[r2SCAN+rVV10] orthorhombic NiGaS2 (#24): atomic volume = 17.8 A^3/atom
[r²SCAN] O'-form P2O5: calculated lowest direct bandgap = 6.12 eV
[r²SCAN] tetragonal Fe2Si3 (#116): maximum on-site magnetic moment = 0.56 Bohr magnetons, saturation magnetization = 0.00 T, FM stabilisation energy against the most favourable competing order = -1.6 meV per magnetic atom
[derived from the RPA on the volume (on r2SCAN's orbitals)] trigonal Bi2UO6 (#164): RPA mass density = 10.03 g/cc
[r2SCAN+rVV10] RuO3 (P-1): formation energy per atom = -0.69 eV atom⁻¹
[r2SCAN+rVV10] Mn3SiSe5 (Pmn21): calculated Eg = 0.80 eV
[HSE06] tetragonal BiSbO2Se (#107): calculated Eg = 1.75 eV
[r2SCAN+rVV10] rhombohedral SiO2(01-12) surface (#148): surface energy σ = 0.76 J/m² [observed: SiO2 (phase not stated): mean surface energy = 0.307 J/m² (silica)]
[r²SCAN] tetragonal Hf2NbFe (#129) (remark: the magnetic order is undecided): maximum on-site magnetic moment = 1.58 Bohr magnetons, saturation magnetization = 0.19 T, unsigned degree of spin polarisation at EF = 10 %, FM stabilisation energy against the most favourable competing order = 1 meV per magnetic atom
[r2SCAN+U] monoclinic BeMn2F6 (#15): theoretical density = 3.60 g/cc, decomposition energy (negative if stable) = 21 meV per atom
[HSE06] monoclinic Co2Fe2VO6(PO4) (#5): HSE06 mean altermagnetic band splitting = 0.089 eV
[r²SCAN] tetragonal Li14MgF16(100) surface (#139): surface energy σ = 0.47 J/m²
[derived from DFT (r2SCAN)] trirutile-type Li2TiF6: r2SCAN mean-field band gap underlying one-shot GW = 5.11 eV
[r2SCAN+rVV10] orthorhombic Si3BP5 (#21): total magnetic moment per atom = 0.00 μB per atom
[r²SCAN] WTc2Si (Fm-3m): modulus of rigidity = 124 GPa, Young's modulus E = 329 GPa
[r²SCAN] cubic CsAg(211) surface (#221) (remark: perhaps lowered by a distortion): surface energy σ = 0.13 J/m²